| formula | symmetry | functional | result |
|---|---|---|---|
| CaAg4F6 (calcium silver fluoride) | No. 1 | r²SCAN | elastic constant (C44) 14.9 GPa; elastic constant (C55) 10.9 GPa; elastic constant (C66) 11.1 GPa; elastic constant (C14) -6.2 GPa; elastic constant (C15) -5.5 GPa; elastic constant (C16) -1.7 GPa |
| LiMnPaSe4 | Imma | r2SCAN+rVV10 | distance to the next valence band of its spin 0.00 eV |
| Cs3Na2Cl5 (cesium sodium chloride) | No. 71 | r2SCAN+rVV10 | hole mass (along b) 1.8 m_e; hole mass (along a) 3.4 m_e; hole mass (along c) 31 m_e |
| Ti3NbCo | C2/m | r²SCAN | mean Bader charge (Ti) 0.83 e; mean Bader charge (Nb) -0.93 e; mean Bader charge (Co) -1.55 e |